Computed values

Formula & Space group & Theory & Calculated absorption threshold measured from the band-gap energy [eV] & Direct optical absorption onset E_onset at 10 μm⁻¹ [eV] & α_dir(589 nm) [per μm] & Ideal solar cell efficiency η (thickness L = 0.5 μm, direct absorption) [%] \\
\hline
BiCuTe₂ & Pnma & r2SCAN shifted to the HSE06 gap + spin-orbit coupling & 0.19 & 0.83 & 57 & 13.1 \\